DFT results

| crystal | symmetry | system | functional | D(E) averaged from about 0.2 eV below to about 0.2 eV above EF [states/eV per atom] |
|---|---|---|---|---|
| hexagonal Co6Si6Zr | P6/mmm | (10-11) face, film thickness 3.7 Å | PBEsol | 1.029 |
| cubic GeMgPdPt | F-43m | (110) face, film thickness 8.8 Å | r²SCAN | 0.422 |